DFT results

When the (010) surface of FeAsSe (space group P21/c) (14.5 Å film) is calculated with DFT-r2SCAN, the mean NN distance is 2.304 angstrom, the z_max − z_min of the slab's atomic positions is 13.35 angstrom and the shortest interatomic distance d_min is 2.223 angstrom.